{"compound": "Au₆CuInSn₈", "space_group": "P3̄m1", "method": "r²SCAN", "remark": "doubtful", "density of states N(E) averaged over approximately EF ± 0.4 eV [states/eV per atom]": 0.329}
{"compound": "InNZr₂", "space_group": "P6₃/mmc", "system": "Pb at the In position (Pb_In), sublattice concentration 1/8", "method": "LDA", "density of states N(E) averaged over approximately EF ± 0.4 eV [states/eV per atom]": 0.413}
{"compound": "Ti4Co3Ni", "space_group": "Amm2", "method": "HSEsol", "density of states N(E) averaged over approximately EF ± 0.4 eV [states/eV per atom]": 0.494}
{"compound": "LuPPt (112̄0)", "space_group": "P6̄m2", "system": "10.1 Å thick", "method": "BLYP", "remark": "doubtful: it includes the strain energy of another functional's geometry", "surface energy [J m⁻²]": 0.92}
{"compound": "BiSbSe₅Sn₂ (010)", "space_group": "Cm", "system": "5.8 Å thick", "method": "r²SCAN", "surface energy [J m⁻²]": 0.08}
{"compound": "CoPTi (010)", "space_group": "Pnma", "system": "7.0 Å thick", "method": "r²SCAN", "vacuum work function [eV]": 4.38}
{"compound": "antiperovskite Ba3SnO", "space_group": "Pm-3m", "system": "Cl substituting for O, 1 in 8", "method": "r²SCAN+rVV10", "remark": "doubtful: it includes the strain energy of another functional's geometry", "energy of substitution [eV]": 2.40}
{"compound": "CaP", "space_group": "P6̄2m", "method": "r²SCAN", "strong optical absorption onset E_onset at 10 μm⁻¹ [eV]": 2.085, "reflectivity at 589 nm [%]": 32.77, "index of refraction n for 589 nm light": 3.594, "589 nm extinction coefficient": 0.528, "index of refraction n for 193 nm light": 1.341, "193 nm extinction coefficient": 1.795}
{"compound": "MgO2", "space_group": "Pa-3", "system": "(110) surface, 5.1 Å film", "method": "HSE06", "average nearest-neighbour interatomic distance [Å]": 1.645, "slab thickness between the outermost nuclei [Å]": 4.574, "minimum distance between any two atoms [Å]": 1.450}
{"compound": "AlO₅Ti₂", "space_group": "Cmcm", "method": "r²SCAN+D3(BJ)", "V/N [A^3/atom]": 10.7}
{"compound": "In₃Ir₂TiZr₂ (010)", "space_group": "Amm2", "system": "12.9 Å thick", "method": "r²SCAN+SOC", "vacuum work function [eV]": 3.89}
{"compound": "C₂GeNb₄Si (112̄0)", "space_group": "P6̄m2", "system": "6.4 Å thick", "method": "PBEsol", "calculated energy gap [eV]": 0.00}
{"compound": "GaMgPd₂", "space_group": "P4/mmm", "system": "Zn at the Ga position (Zn_Ga), sublattice concentration 1/8", "method": "PBEsol", "remark": "doubtful: it relaxed to a cell whose proportions differ from the given one's by over 8%", "density of states N(E) averaged over approximately EF ± 0.4 eV [states/eV per atom]": 0.385}
{"compound": "Co₂Ge₄Hf₃ (010)", "space_group": "C2/m", "system": "6.0 Å thick", "method": "HSE06", "total magnetic moment per atom [Bohr magnetons per atom]": 0.33}
{"compound": "Ag₂Co₅Cu", "space_group": "P3m1", "method": "PBEsol", "density of states N(E) averaged over approximately EF ± 0.4 eV [states/eV per atom]": 0.868, "spin polarization P close to the Fermi level [%]": -59.86, "Voigt–Reuss–Hill shear modulus [GPa]": 67.21, "E_VRH [GPa]": 179.5, "elastic stiffness c11 [GPa]": 300.9, "elastic stiffness c12 [GPa]": 164.9}
{"compound": "HfN₆Nb₂Ta₃", "space_group": "P3m1", "system": "neutral Hf vacancy defect (Vac_Hf), cell size N_atoms = 48", "method": "HISS", "density of states N(E) averaged over approximately EF ± 0.4 eV [states/eV per atom]": 0.166}